{"compound": "VNbO4", "space_group": "P-42_1m", "method": "PW91", "DOS near E_F (about ±0.4 eV) [states/eV per atom]": 0.343, "degree of spin polarisation around E_F [%]": 85.74, "maximum atom-resolved spin moment [μB]": 1.612}
{"compound": "LaYRh6Ga4", "space_group": "P6/mmm", "method": "rev-vdW-DF2", "remark": "doubtful", "DOS near E_F (about ±0.4 eV) [states/eV per atom]": 0.525}
{"compound": "Ge6Si5C", "space_group": "P3m1", "method": "DFT-LDA", "DOS near E_F (about ±0.4 eV) [states/eV per atom]": 0.105}
{"compound": "Ti3Mo3Co7", "space_group": "R3m", "system": "+1.5% biaxial strain in the (11-20) plane, other dimensions held", "method": "r2SCAN+rVV10", "DOS near E_F (about ±0.4 eV) [states/eV per atom]": 1.314, "strain energy [meV/atom]": 9.555, "average in-plane normal stress (+ tensile, − compressive) [GPa]": 7.849}
{"compound": "WCoNiPdSi8", "space_group": "R3m", "method": "DFT (PBE)", "DOS near E_F (about ±0.4 eV) [states/eV per atom]": 0.307}
{"compound": "C5Si7", "space_group": "P3m1", "method": "TPSS", "DOS near E_F (about ±0.4 eV) [states/eV per atom]": 0.184}
{"compound": "PtSSe", "space_group": "P-1", "method": "PBE+D3(BJ)", "DOS near E_F (about ±0.4 eV) [states/eV per atom]": 0.186}
{"compound": "nickel antimony sulfide (NiSbS)", "space_group": "P2_13", "method": "DFT (PBE)", "DOS near E_F (about ±0.4 eV) [states/eV per atom]": 0.434}
{"compound": "Ti2Ta3Nb3C4", "space_group": "P3m1", "system": "uniaxial [0001] strain of -1.5%", "method": "SCAN", "remark": "doubtful", "DOS near E_F (about ±0.4 eV) [states/eV per atom]": 0.515}
{"compound": "In2GaAsSb2", "space_group": "C2", "method": "TPSS", "DOS near E_F (about ±0.4 eV) [states/eV per atom]": 0.453}
{"compound": "B13P2", "space_group": "R-3m", "system": "external pressure of 8 GPa", "method": "DFT (PBEsol)", "DOS near E_F (about ±0.4 eV) [states/eV per atom]": 0.199}
{"compound": "Cu6SeS5", "space_group": "Cm", "method": "AM05", "DOS near E_F (about ±0.4 eV) [states/eV per atom]": 0.357}
{"compound": "WMoSe2Te2", "space_group": "Pm", "system": "uniaxial [100] strain of -1%", "method": "rev-vdW-DF2", "DOS near E_F (about ±0.4 eV) [states/eV per atom]": 0.299, "strain energy [meV/atom]": 1.155, "σ (uniaxial, tension positive) [GPa]": -1.536}
{"compound": "Mg14AlSb", "space_group": "P-6m2", "method": "r2SCAN meta-GGA", "DOS near E_F (about ±0.4 eV) [states/eV per atom]": 0.374}
{"compound": "ordered Nb0.25Ta0.75O2", "space_group": "C2/m", "system": "fixed NbV3O8 cell", "method": "SCAN", "remark": "doubtful: the average over energy may be far from the value at the Fermi level itself, and can even change the other way", "DOS near E_F (about ±0.4 eV) [states/eV per atom]": 0.380}
{"compound": "manganese diselenide (MnSe2)", "space_group": "Pa-3", "experiment": "MnSe2 (cubic, Pa-3): ordered moment = 5 μB (for Mn, 4.2 K)", "method": "DFT (PBE)", "remark": "not the ground state", "DOS near E_F (about ±0.4 eV) [states/eV per atom]": 0.644, "degree of spin polarisation around E_F [%]": -84.96, "maximum atom-resolved spin moment [μB]": 1.161}